Computed values

## Ge2N2O (space group Cmc2_1)
PBE results
remark: doubtful: it includes the strain energy of another functional's geometry
ΔE_f: -0.5 eV/atom